{"formula": "gas-phase reaction BMe2(OH) → BMe(OH) + Me", "xc": "PBE0-D3(BJ)", "B-C bond distance to the departing ligand in the reactant complex [angstrom]": 1.575, "summed Wiberg-Mayer bond order to the departing ligand": 1.00, "compliance-based force constant of the bond that breaks [N/m]": 361, "sum of Bader atomic charges over the leaving ligand in the reactant [e]": -0.67, "D_e (frozen fragment geometries) [kJ mol⁻¹]": 483}